First-principles data

GW (G₀W₀@PBE) run on diamond cubic Si (space group Fd-3m) finished: computed band gap = 1.14 eV; vs observed: band gap = 1.14 eV (diamond)
PBEsol run on trigonal ordered In0.5Al0.5Bi (space group P3m1), lattice parameters set to InGaBi2 values finished: computed band gap = 0.00 eV
PBE0 run on trigonal Ga2AlP2Sb (space group P3m1) finished: computed band gap = 1.08 eV
PBEsol run on BaSrHfZrO6 (space group P42/m), on the lattice of BaSrZrTiO6 finished: computed band gap = 3.81 eV
rev-vdW-DF2 run on Tl2Te5 (space group I4/m) (remark: doubtful: so small a gap may close between the k-points) finished: computed band gap = 0.02 eV
LAK run on orthorhombic YAlO3 (yttrium monoaluminate) (space group Imma) finished: computed band gap = 5.08 eV
LDA run on tetragonal TiCo2Ni (space group P4/mmm), -0.8% (100) biaxial strain finished: computed band gap = 0.00 eV
PBE run on SiGe (space group P3m1) finished: computed band gap = 0.24 eV; vs observed: Si0.5Ge0.5 (alloy, amorphous): optical gap = 1.45 eV (film, hydrogenated a-Si,Ge:H, about 50 at.% Ge, glow discharge, Tauc plot)
HSE06@PBE run on rhombohedral ordered LiTa0.5Nb0.5O3 (space group R3) finished: computed band gap = 5.46 eV
HSE06 run on ZnZrF6 (space group Fm-3m), on the lattice of NiZrF6 finished: computed band gap = 8.76 eV
PBE0@PBE run on orthorhombic SbTaN2O (space group Fmmm) (remark: doubtful: the step to a band edge, which was taken from another method's bands, may not hold here) finished: computed band gap = 1.35 eV
GW (G₀W₀@LDA) run on cubic perovskite CsHgF3 finished: computed band gap = 2.61 eV
r²SCAN run on ordered Hf0.5Ti0.5SeTe, 2D sheet, uniaxial ε = +1.5% along the shortest lattice translation finished: computed band gap = 0.00 eV
PBEsol run on InF3 (space group Pnma) finished: computed band gap = 3.03 eV; vs observed: InF3 (R-3c): band gap = 8.2 eV
HSEsol run on α-dibismuth tritelluride finished: computed band gap = 0.00 eV; vs observed: band gap = 0.15 eV (0 K)
HSEsol run on LuPb2TaO6 (space group R3) finished: computed band gap = 2.59 eV